[r²SCAN+rVV10] perovskite CaTiO3 with 1 La for Ca and 1 Na for Ca in 8 formula units, lowest arrangement found, stress-free, space group Pm (remark: not checked against measurements): average distance from Ti to its bonded neighbors = 1.948 Å, minimum Ti bond distance d_min = 1.870 Å, effective coordination number (ECoN) of Ti = 5.9, largest Ti displacement magnitude u_max from ideal positions = 0.10 Å, largest O displacement magnitude u_max from ideal positions = 0.47 Å
[r²SCAN on r²SCAN+rVV10 geometries] bare Co(0001) surface, C atom (bonded to 3 H and C) of intact adsorbed EtCOOH, coverage 1.19 per nm²: ground-state Bader charge of C = 0.03 e
[TASK] Ga vacancy near the interface between HfO2 and GaAs(110), 7.1 Å into the GaAs from interface 2, the lower (110) face of GaAs against HfO2, at a site bonded to 4 As (remark: one site in one model; a metastable level in HSE06; the defect moves or rebonds away from this site; the same calculation in HSE06 missed its lab check): thermodynamic charge-state transition energy (+3/+2) from the valence band top of GaAs = 0.18 eV, thermodynamic charge-state transition energy (+1/0) from the valence band top of GaAs = 0.73 eV, thermodynamic charge-state transition energy (+1/-1) from the valence band top of GaAs = 0.21 eV
[RPBE//rev-vdW-DF2] CpH on the Al/Ru-terminated RuAl(110) surface (remark: the same calculation in rev-vdW-DF2 missed its lab check): E_ad (negative = bound) = -0.83 eV, formation energy w.r.t. CH4(g) + H2(g) = 5.67 eV
[LAK on r²SCAN geometries] GaAlAs2 (P-4m2) doped with zinc to 6.8×10²⁰ cm⁻³ (6.25% of the gallium sites), ordered alloy, periodic array of neutral dopants, at the undoped r2SCAN lattice, no spin-orbit coupling (remark: the same calculation in HSE06 missed its lab check): absorption-edge blueshift = 0.210 eV, hole optical effective mass = 0.509 m₀, unscreened Drude plasma energy = 1.36 eV
[ωB97M-V//ωB97X-D3(BJ)] protonolysis reaction SiFI3(g) + HI(g) → SiI4(g) + HF(g): Eckart tunnelling factor κ at 100 °C for the highest TS = 1, Eckart tunnelling factor κ at 200 °C for the highest TS = 1, Eckart tunnelling factor κ at 300 °C for the highest TS = 1, Eckart tunnelling factor κ at 400 °C for the highest TS = 1
[G0W0@ωB97X-D3(BJ)//ωB97X-D3(BJ)] gaseous CF2Cl, name: chlorodifluoromethyl radical (remark: not checked against measurements): binding energy of the occupied level numbered 13 from the HOMO, degenerate sets counted once = 22.9 eV, binding energy of the occupied level numbered 14 from the HOMO, degenerate sets counted once = 27.6 eV, binding energy of the occupied level numbered 15 from the HOMO, degenerate sets counted once = 38.9 eV, binding energy of the occupied level numbered 16 from the HOMO, degenerate sets counted once = 40.6 eV
[harmonic transition-state theory on r²SCAN+rVV10//rev-vdW-DF2] reaction Al(iPr-amd)Cl* → Al(iPr-amd)* + Cl* on Al/Cu-terminated η2-CuAl(001) (axes b < c < a), iPr-amd: N,N'-diisopropylacetamidinate (remark: the same calculation in rev-vdW-DF2 missed its lab check on barriers): log10(k_f/s⁻¹) at 200 °C = 2.2, log10(k_f/s⁻¹) at 300 °C = 4.4, log10(k_f/s⁻¹) at 400 °C = 6.0, log10(k_rev/s⁻¹) at 300 °C, per site at unit coverages = 10.0
[LAK on r²SCAN geometries] amorphous In-Ga-Zn oxide (In:Ga:Zn = 1:4:1), Zn atom (bonded to 4 O at 1.91 to 2.11 Å), defect-free, quenched sample 8 (remark: such values missed their lab check; a learned potential made the glass): electric quadrupole interaction constant C_Q(⁶⁷Zn) = -24.2 MHz
[rev-vdW-DF2] pristine Ru(0001), band of the in-plane vibration of H bonded to three Ru (mixed with the up-and-down vibration of H bonded to three Ru; the higher in wavenumber of 2 such; one mode per cell) at the reacting site before the step SiH3* → SiH2* + H* (earlier: SiH4 dissociates at its bond to H), 1.0 nm² cell (remark: such values missed their lab check in r2SCAN+rVV10; other bonds also changed, which the equation doesn't show): ν̃_harm = 745 1/cm
[LAK ΔSCF on r²SCAN geometries] amorphous In-Ga oxide (In:Ga = 1:1), In atom (with a share of the trapped electrons; neighbours O at 2.05, 2.10 and 2.13 Å; nearest metal In at 2.75 Å; 1.56 Å from the defect) at an O vacancy with one H 2.5 Å away (charge -1; as H on metal; the missing O was bonded to 3 In; the metals nearest to the vacant site are In at 1.6 Å, In at 1.9 Å, In at 2.2 Å, Ga at 3.2 Å and In at 3.5 Å) (remark: not checked against measurements; a learned potential made the glass; metals trap two of the electrons, and in HSE06 such forms are almost never as stable as charge +1; without the cell's charged background, about 0.2 eV higher per unit of positive charge): In 3d XPS binding energy shift vs. the mean over In atoms in the defect-free film = -0.58 eV
[LAK on r²SCAN geometries] non-crystalline In–Ga–Zn oxide with [In]:[Ga]:[Zn] = 3:1:1, In atom (bonded to 5 O at 2.04 to 2.19 Å), defect-free, quenched sample 7 (remark: such values missed their lab check, which had only other elements; a learned potential made the glass): QCC C_Q for In-115 = 306 MHz
[rev-vdW-DF2//r²SCAN+rVV10] (10-10) surface of fluorinated wurtzite-type ZnO, 11.9 F atoms/nm², ligand transfer F* + SiHCl(CH3)2 → Cl* + SiHF(CH3)2, which hands Cl to a top Zn atom (originally bonded to 4 F and 1 O), 1.34 nm² cell (remark: r2SCAN+rVV10 missed its lab check on barriers; a lower path may exist; a more strongly bound state lies off this path; the surface is metastable, as it has a lower form): maximum energy climb along the path through desorption, from any state to a later one = 0.52 eV
[r²SCAN+rVV10] H-covered (2×2)-In0.5Ga0.5P(001), band of the rock of PH2 bonded to P (one mode per cell) at the reacting site after the step PH3(g) + H* → PH2* + H2(g) (at a surface P atom; with one H on each dimer), 1.3 nm² cell (remark: not checked against measurements; the product may have lower forms): out-of-plane IR intensity per cell = 0.0 km/mol
[optB86b-vdW] a bilayer of PtSSe (S-Pt-Se from the bottom) on PtS2 in AbC BcA stacking, sites lettered from the bottom, anions in capitals, strained to a common lattice (remark: not checked against measurements): calculated band gap = 0.97 eV
[HSE06] F_O in amorphous In-Ga-Zn-O (In:Ga:Zn = 3:1:2) (remark: a learned potential made the glass; not checked against measurements; some sites trap no further electrons; some of its traps are shallow in r2SCAN, and may ionise in a larger cell): σ of ε(+1/-1) over sites = 0.39 eV